Computed values

When NiRh$_2$Ti$_3$ in P4/mmm, No. 123 is calculated with r2SCAN meta-GGA, the calculated band gap E$_g$ is 0.00 eV. We ran r²SCAN+rVV10 on Ca4Mg[B4O6(OH)6](CO3)2 in C2/m and found that its calculated band gap E$_g$ is 5.41 eV. When AuCsTe$_3$Th in Cmcm, No. 63 is calculated with HSE06 hybrid DFT, the calculated band gap E$_g$ is 1.56 eV. We ran r2SCAN meta-GGA on BiHf$_6$Sn in Pm$\bar{3}$, No. 200 and found that its calculated band gap E$_g$ is 0.00 eV.